First-principles data

We ran r2SCAN+rVV10 on the reaction O-H* + WF6 → O-WF5* + HF (first ligand exchange) on monoclinic ZrO2(001) hydroxylated to 7.5 bridging OH/nm² (simulation box cross-sectional area: 1.07 nm2) and found that its change in zero-point energy from the adsorbed initial state to the transition state is -0.11 eV, its ZPE(TS) − ZPE(separated reactants) is -0.05 eV, its zero-point correction to the adsorption energy of the unreacted molecule is 0.06 eV and its ΔZPVE from isolated reactants to isolated products is -0.06 eV.
We ran PBEsol ΔSCF on r2SCAN+rVV10 geometries on an N atom (bonded to 2 C and Al) of intact adsorbed Al(NMe2)3 on clean (111) surface of iridium (areal coverage of 0.98 per square nanometer) (remark: its lab check passed, but had no case like this) and found that its N 1s binding energy (referenced to the Fermi level, calibrated to one measured line) is 397.22 eV.
We ran LAK on r2SCAN geometries on a Ga atom (bonded to 4 O; 3.36 Å from the defect) at an O vacancy (charge +2; the missing O was bonded to 3 In; nearest metals In at 2.0 Å, In at 2.3 Å, In at 2.4 Å, Ga at 3.1 Å and Ga at 3.4 Å) in In-Ga-Zn oxide (amorphous, 3:2:1 metal atomic ratio) (remark: such values missed their lab check; a learned potential made the glass; the sign means little, as η is near 1) and found that its NQCC C_Q for Ga-71 is 9.4 MHz.
We ran optB88-vdW//rev-vdW-DF2 on CH3CH2OH* → CH3CH2O* + H* on Mo(110) already carrying 4.5 × 10¹⁴ N(CH3)2/cm² (slab area 1.12 × 10⁻¹⁴ cm² per cell) (remark: the same calculation in rev-vdW-DF2 missed its lab check on clean surfaces' barriers; the layer rearranges into a higher form than its reference, and a lower one may exist) and found that its activation energy (E_a) relative to the adsorbed reactant state is 0.29 eV and its reverse barrier referenced to the products adsorbed separately is 1.89 eV.
When Nb on Hf's site next to S on O's site in monoclinic HfO2 in P21/c (charge 0, spin 1/2, on the O site with 3 Hf at a mean 2.08 Å, about C1 symmetry, nucleus: Nb with 6 O at 2.09 to 2.23 Å and 1 S at 2.31 Å, part of the defect and with the most spin) is calculated with PBEsol on HSE06 geometries (remark: transition-metal guests' couplings missed their lab check; much of the isotropic part may be the PAW potential's error; the PAW potential put a test molecule's isotropic part far off; the orbital term is left out, and may be large), the isotropic part of the ⁹³Nb hyperfine tensor is -120 MHz.
When heavily doped CdTe (F-43m) with 6.25% substitution of Cd by Cu ([Cu] = 9.0×10²⁰ cm⁻³) (ordered doping with neutral centers, lattice parameters constrained to undoped r2SCAN+rVV10 values, excluding spin-orbit coupling) is calculated with HSE06 on r2SCAN geometries (remark: this method missed its lab check), the optical bandgap increase with E_F lowered rigidly in the undoped host bands to give the same hole count is 0.392 eV, the optical effective mass of the undoped host at the same hole concentration in the rigid-band approximation is 0.616 m_0 and the unscreened plasma frequency ħω_p (rigid-band model of the undoped host, same hole density) is 1.42 eV.
We ran r2SCAN meta-GGA on the rearranged defect that replaces one Al with N in OsAl in Pm-3m (remark: may depend on the cell's size; probably only metastable against splitting into two defects) and found that its Δr(N, nearest ideal Al site) is 1.50 Å.
We ran r2SCAN ΔSCF on an O atom (of a hydroxyl; neighbours Ga at 1.93 Å (which has 5 O), Zn at 2.04 Å (5 O); H at 0.984 Å; 0.98 Å from the defect) at interstitial H (charge -1; as a hydroxyl; nearest metals Zn at 2.6 Å, Ga at 2.6 Å, Zn at 2.7 Å, Zn at 2.8 Å and Ga at 2.9 Å) in gallium zinc oxide (amorphous, 1 Ga per 1 Zn) (remark: a learned potential made the glass; metals trap two of the electrons; without the cell's charged background, about 0.2 eV higher per unit of positive charge) and found that its XPS chemical shift ΔE_b of the O 1s level relative to its mean in the defect-free film is 0.13 eV.
We ran HSE06 ΔSCF on r2SCAN+rVV10 geometries on an N atom (in C4H13N2Si; bonded to 2 C and Si) of the adsorbed product of the step O-H* + SiH(NMe2)3 → O-SiH(NMe2)2* + HNMe2 on hydroxylated cubic bixbyite In2O3(111) (3.4 bridging OH/nm²) (areal coverage of 0.56 per square nanometer) (remark: not checked against measurements; the product may have lower forms) and found that its N 1s core-level shift relative to N bonded to 2 C and Si in gas-phase SiH(NMe2)3 is -0.56 eV.
When perovskite SrZrO3 containing 2 K-for-Sr substitution(s) and 1 O vacancy among 8 formula units (lowest-energy ordering sampled, stress-free Pm structure, pseudocubic axes labeled so that a ≤ b ≤ c) is calculated with r2SCAN+rVV10 (remark: this method missed its lab check; the cell is polar, so this may be a frozen ferroelectric's response), the soft-mode frequency along the a axis is 77 cm^-1, the soft-mode frequency (E ∥ b) is 86 cm^-1, the soft-mode frequency along the c axis is 104 cm^-1, the relative contribution of the soft mode to the lattice dielectric constant along a is 0.12, the relative weight of the soft mode in the phonon part of the permittivity (E ∥ b) is 0.16 and the soft-mode dielectric strength normalised to the sum over all polar phonons (E ∥ c) is 0.10.
We ran PBEsol on HSE06 geometries on the (N_O–H_i) defect complex in α-quartz germania (charge +1, spin 1/2, about C1 symmetry, nucleus: O with 2 Ge at 1.74 to 1.75 Å, 3.16 Å from the atom with the most spin) and found that its isotropic hyperfine interaction with the oxygen-17 nucleus is -0.92 MHz, its uniaxial hyperfine constant b of the oxygen-17 nucleus (A∥ = a + 2b) is -4.19 MHz, its quadrupolar coupling constant χ of oxygen-17 is -7.02 MHz and its net spin within the atom's Voronoi cell is 0.025 electrons.
We ran HSE06 ΔSCF on an O atom (bonded to 1 Zn at 1.99 Å and 3 In at 2.10 to 2.27 Å; 0.2 Å from the defect's centre; 4.1 Å into the amorphous In3GaZn2O8 from the interface) at an O vacancy (charge +2; 4.0 Å into the amorphous In3GaZn2O8 from the interface) in a stack of amorphous HfO2 on amorphous In3GaZn2O8 (remark: atoms' shifts narrowly missed their lab check; one small model of the interface; atoms move off their sites; the defect has rebonded away from its first site) and found that its O 1s CLS vs. the same atom with the defect absent is 1.61 eV.
We ran r2SCAN meta-GGA on Na on Ga's site in wurtzite GaN in P63mc (charge +1, 3 unpaired electrons) (remark: sensitive to a small gap between the defect's levels) and found that its on-site spring constant k_min of sodium in the most compliant direction is 5.0 eV/Å², its middle eigenvalue of the on-site force-constant matrix of Na is 6.5 eV/Å² and its on-site IFC of Na (stiffest axis) is 6.6 eV/Å².
When SiH2I2(ad) → SiH2I(ad) + I(ad) on Ni/Si-terminated NiSi(111) precovered with 6.9 × 10¹⁴ Cl atoms/cm² (slab area 1.16 × 10⁻¹⁴ cm² per cell) is calculated with rev-vdW-DF2 (remark: this method missed its lab check on clean surfaces' barriers; it may split as it lands; the barrier may be too low, as DFT didn't follow the whole path), the activation energy (E_a) relative to the adsorbed reactant state is 1.28 eV.
When the third activated complex of the reaction in which HF splits the silicon–oxygen bond of SiF3-OSiH3 (a cluster mimicking SiO2) in aqueous solution (4 further explicit waters, etchant at 1 mol/L, associative path; at this point: H transfer) is calculated with ωB97M-V/SMD//B3LYP-D4, the Si–O(leaving group) Wiberg bond index is 0.46, the central Si atomic charge (IAO) is 1.99 e and the IAO-derived partial atomic charge on the O being displaced is -0.91 e.
We ran harmonic transition-state theory on rev-vdW-DF2 on Ta(CH3)(NH3)Cl2* dissociation to Ta(CH3)(NH2)Cl2* + H* over ε-TaN(10-11) with N termination (remark: this method missed its lab check on barriers) and found that its log10 of the forward rate constant in s⁻¹ at 200 °C is 4.5, its log10 of the forward rate constant in s⁻¹ at 300 °C is 6.0 and its log10 of the forward rate constant in s⁻¹ at 400 °C is 7.1.
We ran RPBE on r2SCAN geometries on the recoil ejection of H from the surface of hydrogen-terminated Si0.5Ge0.5 (100)-(2×1) with singly capped dimer atoms, modified by adding 4.9 × 10¹⁴ cm⁻² of HF (PKA: H with 1 H–Ge bond to the surface, depth from topmost atom: 0.91 Å, direction: outward normal, cell: 1.22 nm², temperature: 0 K) (remark: not checked against measurements) and found that its unrelaxed removal energy of neutral H (all atoms fixed) is 3.24 eV.
We ran HSE06-D3(BJ)//r2SCAN+rVV10 on the ligand transfer F* + Si(CH3)3(NMe2) → NMe2* + SiF(CH3)3, which hands NMe2 to a top Al atom (originally bonded to 5 F) on α-AlF3(01-12) at the pentacoordinated surface site (periodic surface cell, 1.92 nm² in area) (remark: not checked against measurements; the product has a lower form) and found that its overall reaction energy, separated reactants to separated products is 1.07 eV and its E_des of the gaseous product is 1.56 eV.
When interstitial Ag in 1T-HfS2 in P-3m1 (with the pure elements as reservoirs) is calculated with HSE06 hybrid DFT (remark: a lower state may be missing; not checked against measurements), the formation energy with the Fermi level at midgap is 0.08 eV, the q minimizing the formation energy E_f(q) at E_F = E_g/2 above the VBM is 1 e and the defect formation energy at the valence band maximum (q = +1) is -0.85 eV.
When the product adduct in the gas-phase ligand-exchange reaction of SnH3Cl with AlH3 to give SnH4 and AlH2Cl (2S+1 = 1) is calculated with ωB97X-D3(BJ), the r(Al–Cl) for the bond made in the reaction is 2.14 Å and the Al-Cl MBO (bond formed on reaction) is 1.02.
When the etch step (*Ge)SiHF2 → *GeH + SiF2(g) (SiF2 leaving) on (111) surface of germanium with every outermost atom terminated by a single hydrogen atom (simulation box with 1.25 nm² in-plane area) is calculated with r2SCAN+rVV10 (remark: this method missed its lab check on desorption), the ΔE_rxn (to separated products) is 1.98 eV.
We ran RPBE on a C₃≡Si• centre near the nitrided SiO2/4H-SiC interfaces on the polar faces (0.7 Å into the 4H-SiC from interface 1, the Si face, (0001), of 4H-SiC against nitrided SiO2, total charge 0, reaction: Si• + H2S → Si-SH + H) (remark: one path at one site in one model; the bonds that change differ from those named; a doubtful saddle; no saddle lies above both ends; not checked against measurements) and found that its transition-state energy, E_TS, with the bare neutral dangling bond and H2S in the gas phase as the energy zero is 1.97 eV.
We ran RPBE on rescaled r2SCAN geometries on a freestanding 1.06-nm-thick (100)-oriented thin film of titanium mononitride in Fm-3m (5 atomic planes, ordered array of 5.6 Cl adatoms per nm² on the upper surface, at 300 K, current flow in the [001] direction) (remark: not checked against measurements) and found that its width-normalised ballistic conductance for a chemical potential shift of -0.2 eV is 12.0 G₀/nm, its width-normalised ballistic conductance for a chemical potential shift of -0.1 eV is 12.4 G₀/nm, its width-normalised ballistic conductance for a chemical potential shift of +0.1 eV is 14.2 G₀/nm and its width-normalised ballistic conductance for a chemical potential shift of +0.2 eV is 14.7 G₀/nm.
We ran rev-vdW-DF2 on gaseous Os(cod)(C7H5F3) (C7H5F3 has SMILES FC(F)(F)c1ccccc1) (from the crystal with space group P212121, 4 formula units per primitive cell, hypothetical packing copied from the Ru analogue) and found that its molecular dipole moment is 3.13 D and its average Os-C bond distance is 2.211 Å.
When an Os_Ti center in tetragonal STO in I4/mcm (charge +3, spin 1/2, about C1 symmetry, nucleus: Os with 6 O at 1.82 to 1.89 Å, part of the defect and with the most spin) is calculated with HSE06 hybrid DFT (remark: transition-metal guests' couplings missed their lab check; much of the isotropic part may be the PAW potential's error; the PAW potential made test molecules' isotropic parts too large; some of the distortion may be the host's own; the orbital term is left out, and may be large; the isotropic part lacks core polarization; in a test radical the isotropic part was over 25% off the all-electron value), the smallest-magnitude principal Os-189 HFCC is -245 MHz, the principal Os-189 HFCC of intermediate magnitude is -246 MHz and the largest-magnitude principal value of the ¹⁸⁹Os hyperfine tensor is -472 MHz.
We ran PBEsol ΔSCF on r2SCAN+rVV10 geometries on a surface Ga atom (bonded to 3 O, and to Cl of the adsorbate; 0.1 Å below the adsorbate-free surface's top heavy atom; Ga-O 1.80 to 1.88 Å, Ga-adsorbate Cl 2.27 Å) beside reacted SiHCl3 (split into Cl2HSi (on Ga and O) and Cl (on Ga)) on bare (010) face of beta-Ga2O3 (areal coverage of 0.73 per square nanometer) (remark: its lab check passed, but had no case like this; the surface is metastable, as it has a lower form; other products may be lower) and found that its Ga 2p3/2 binding energy shift relative to the substrate peak is 0.96 eV.
When vacancy-assisted Si migration in zirconium diboride in P6/mmm (on the Zr sublattice, in a pair with one Zr vacancy) is calculated with r2SCAN meta-GGA (remark: not checked against measurements; activation energies built on it missed their lab check), the migration energy in the (001) plane is 4.52 eV, the upper limit on the migration energy for diffusion in all three dimensions is 8.35 eV and the highest saddle-point energy for solute jumps, relative to the most stable solute–vacancy pair is 4.52 eV.
We ran DFT (PBEsol) on the band of the symmetric Si-O stretch of O bonded to C and Si (mixed with the symmetric Si-O stretch of O bonded to two Si; motion of the slab's own bonds; one mode per cell) at the reacting site after the step O-H* + Si(nPr)(OMe)3 → O-Si(OMe)3* + C3H8 on amorphous SiO2 with 4.1 OH per nm² (1.5 nm² cell) (remark: such values missed their lab check in r2SCAN+rVV10; one small patch, and a learned potential made the glass; the product may have lower forms; less sure, as it couples to atoms that were held) and found that its band position (harmonic approximation) is 614 cm^-1.
When AlAs (F-43m) with S on 6.25% of the As sites (1.4×10²¹ cm⁻³) (periodic array of neutral dopants, at the undoped r2SCAN lattice, no spin-orbit coupling) is calculated with LAK on r2SCAN geometries (remark: not checked against measurements), the relative band velocity at E_F (doped/undoped, with the dopant-array band-folding correction) is 1, the unfolded spectral weight at the Fermi wave vector k_F is 95 %, the contribution of sulfur orbitals to the band on the Fermi surface (FS) is 4.8 % and the projected weight of the undoped band on the atom to be replaced, at the Fermi surface is 2.2 %.
When a perovskite (BaZrO3)_8 cell with Ga occupying 1 and Ta occupying 1 of the Zr positions (most favorable arrangement found, cell and ions relaxed, space group P4/m, referred to pseudo-cubic axes a ≤ b ≤ c) is calculated with PBEsol on r2SCAN+rVV10 geometries (remark: this method missed its lab check; its symmetry isn't settled), the optical dielectric constant ε_opt (E ∥ a) is 4.96, the ion-clamped dielectric constant along b is 4.97 and the electronic (ion-clamped) permittivity along c is 4.97.
When [Sn(C2H4NO2)(OH)(H2O)] in water (distorted seesaw, singlet, ligand bound by 1 amine N and 1 carboxyl O; ligand, in any protonation state: glycinate) is calculated with ωB97M-V/SMD//B3LYP-D4 with no outer waters, the Wiberg bond index (WBI) for Sn–O(carboxyl) is 0.37, the Sn-N(amine) bond order (Wiberg) is 0.40, the tin–hydroxo Wiberg bond order (WBO) is 0.64 and the Wiberg bond index between tin and the aqua ligand is 0.14.
When an m-ZrO2 (001) slab in vacuum (P21/c, 6 cation layers) (bare 2×1 supercell of 54 Å² with 2 Al substituting for Zr and 1 O vacancy, dopants in cation layer 2 from the surface) is calculated with LDA on r2SCAN+rVV10 geometries (remark: the same calculation in r2SCAN+rVV10 missed its lab check; the doped film is only metastable with the dopants in the middle), the E_seg (referenced to the film center, negative if favorable) is -0.399 eV per Al.